Calculated properties

compound & symmetry & functional & V/N [Å3/atom] \\
\hline
calcium cobalt germanide CaCo$_2$Ge$_2$ & #139 & rev-vdW-DF2 & 16.3 \\
K2ZnZrS4 & P2/m & HSE06 hybrid DFT & 22.9 \\
V-W compound V$_5$W$_4$ & #164 & DFT (PBEsol) & 14.1 \\
lanthanum copper oxytelluride & #129 & SevenNet-0 (machine-learned potential) & 20.7 \\